DFT results

CsAlBP2O9H [P21/c] by r²SCAN => specific heat c_v at 298 K 0.582 J/(g K)